DFT (r2SCAN) run on Cu diffusion along the Σ19 (331)[1-10] symmetric tilt grain boundary in fcc Al (remark: this method missed its lab check) finished: migration energy of the substitutional copper–aluminum vacancy complex along [1-10] = 0.58 eV, migration energy of the substitutional copper–aluminum vacancy complex along [11-6] = 0.97 eV, energy barrier for Cu interstitial or interstitialcy migration along [1-10] = 0.19 eV, energy barrier for Cu interstitial or interstitialcy migration along [11-6] = 1.32 eV